1. adsorbate-free Ni(111), Zn atom (in C2H5Zn; bonded to C, and to 3 Ni of the surface) of the adsorbed product of the step ZnEt2 → ZnEt* + Et*, coverage 1.20 × 10¹⁴ cm⁻²: PBEsol ΔSCF on r2SCAN+rVV10 geometries (remark: not checked against measurements; the product may have lower forms) work-function-corrected Zn 2p3/2 core-level shift relative to Zn bonded to 2 C in gaseous ZnEt2 (adsorbate-free surface Φ added) -2.10 eV
2. bare wurtzite ZnO(10-10) surface, surface Zn atom (bonded to 3 O, and to O of the adsorbate; level with the adsorbate-free surface's top heavy atom) beside intact adsorbed EtOH, coverage 0.75 × 10¹⁴ cm⁻²: PBEsol ΔSCF on r2SCAN+rVV10 geometries ΔBE(Zn 2p3/2) vs. the substrate peak 0.21 eV